DFT results

r²SCAN+rVV10 gives C20H10La2O18 [P-1] a gap slope with pressure of 28.3 meV/GPa, a calculated gap slope with log volume of -1.10 eV, a calculated least direct gap slope with log volume of -0.93 eV and a hydrostatic bulk modulus of 39.0 GPa.
r²SCAN+rVV10 gives CaPd₂Bi₃ [#26] a volume of 24.1 Å³ per atom.
r²SCAN gives Ti₅Ru₆As [#71] a colour CIELAB (L*) of 80, a colour CIELAB (a*) of 0.00, a colour CIELAB (b*) of -2 and a colour CIELAB (C*) of 2.
r²SCAN gives Ni₂CuSn₄ [#166] (remark: metallic, and in good metals electrons carry most of the heat) a bulk over shear modulus of 2.08, a longitudinal sound speed of 4.45 km/s, a transverse sound speed of 2.41 km/s, a mean sound speed of 2.69 km/s, a Debye temperature of 302 K and a minimum lattice thermal conductivity of 0.73 W/(m K).
r²SCAN+U gives MgCoCr4O8 [I-4m2] a bulk over shear modulus of 2.52, a longitudinal sound speed of 7.84 km/s, a transverse sound speed of 3.99 km/s, a mean sound speed of 4.48 km/s, a Debye temperature of 611 K and a minimum lattice thermal conductivity of 1.9 W/(m K).
r²SCAN shifted to the HSE06 gap gives CsNaSeO₄ [#173] a refractive index at long wavelengths of 1.55, an electronic permittivity of 2.40, a refractive index at 589 nm of 1.56, a birefringence at long wavelengths of 0.005, a birefringence at 589 nm of 0.005 and a Abbe number of 57.
r²SCAN predicts that Sr₂Cu₃AgSn₄ [#115] has an electrons per atom (filled shells, Cu 3d) of 9.8, a band centre from the Fermi level (filled shells, Cu 3d) of -3.12 eV, an electrons per atom (filled shells, Ag 4d) of 9.8, a band centre from the Fermi level (filled shells, Ag 4d) of -5.27 eV, an electrons per atom (filled shells, Sn 5s) of 1.6 and a band centre from the Fermi level (filled shells, Sn 5s) of -7.34 eV.
r²SCAN predicts that BaAg3F12 [R-3c] (remark: elastically unstable) has a density of 4.94 g/cm³.
r²SCAN+rVV10 shifted to the HSE06 gap predicts that KCeSiSe₄ [#4] has a refractive index at 589 nm (nearly perpendicular to the ab plane) of 2.16, a refractive index at 589 nm (along b) of 2.22 and a refractive index at 589 nm (at 4° from a) of 2.26.
r²SCAN shifted to the HSE06 gap gives SrAg2F6 [Cmcm] a refractive index at long wavelengths of 1.65, an electronic permittivity of 2.72, a refractive index at 589 nm of 1.71, a birefringence at long wavelengths of 0.165, a birefringence at 589 nm of 0.208 and a Abbe number of 11.
r²SCAN gives CaYAg₆ [#12] a unscreened plasma energy of free electrons of 4.95 eV, a least unscreened plasma energy over polarisations of 4.57 eV, a lowest plasmon of 9.76 eV, a plasmonic quality −ε1/ε2 at 633 nm of 1.0, a sunlight absorbed by an opaque piece of 30 % and a daylight through a 10 nm film of 45 %.
r²SCAN predicts that RbPb2IO6 [P21/c] has an electron density of states mass of 2.2 m_e, an effective density of conduction states at 300 K of 8.2e+19 per cm³, a distance to the next conduction band of 0.00 eV, a hole mass of 2.5 m_e, a hole density of states mass of 3.0 m_e and an effective density of valence states at 300 K of 1.3e+20 per cm³.
r²SCAN predicts that Sc₅ZrAl₃ [#193] has a nearest neighbours (Sc–Al) of 2.82 Å, a nearest neighbours (Sc–Sc) of 3.07 Å and a nearest neighbours (Zr–Zr) of 3.07 Å.
r²SCAN+rVV10 predicts that C₉H₁₄N₄O [#2] has an elastic constant (C11) of 23.2 GPa, an elastic constant (C12) of 10.3 GPa, an elastic constant (C13) of 11.7 GPa, an elastic constant (C22) of 17.0 GPa, an elastic constant (C23) of 10.3 GPa and an elastic constant (C33) of 39.0 GPa.
r²SCAN predicts that Sr2PtAu3Ge4 [P-4m2] has an electrons per atom (filled shells, Pt 5d) of 9.1, a band centre from the Fermi level (filled shells, Pt 5d) of -3.32 eV, an electrons per atom (filled shells, Au 5d) of 9.6, a band centre from the Fermi level (filled shells, Au 5d) of -5.30 eV, an electrons per atom (filled shells, Ge 4s) of 1.7 and a band centre from the Fermi level (filled shells, Ge 4s) of -8.64 eV.
r²SCAN gives Zn₃(AsO₄)₂ (zinc orthoarsenate) [#14] a calculated band gap of 2.80 eV.